Calculated properties

1. Ge(111):H with one H bonded to each outermost Ge, reaction Ge-H* + AlMe3 → Ge-AlMe2* + CH4 (ligand exchange on a hydrogen-ended surface), 1.25 nm² cell: transition-state theory on ωB97M-V//r2SCAN+rVV10 with a CCSD(T) cluster correction (remark: not checked against measurements) log10 of the rate coefficient in s⁻¹ for crossing the barrier out of the adsorbed state at 300 °C 2.3, log10 of the rate coefficient in s⁻¹ for crossing the barrier out of the adsorbed state at 400 °C 3.7